First-principles data

Li2BaCaAs2 [P-3m1], on the lattice of Li2BaCaP2 by optB88-vdW (remark: without LO-TO splitting) → top optical phonon 448 cm-1